{"compound": "WMo2N3", "space_group": "P-3m1", "system": "+1.6% biaxial strain in the (0001) plane, other dimensions held", "method": "LAK", "density of states within about 0.4 eV of the Fermi energy [states/eV per atom]": 0.459}
{"compound": "hexagonal Zr5Ge3", "space_group": "P63/mcm, #193", "system": "+1% uniaxial strain parallel to [0001]", "method": "WC", "density of states within about 0.4 eV of the Fermi energy [states/eV per atom]": 0.526}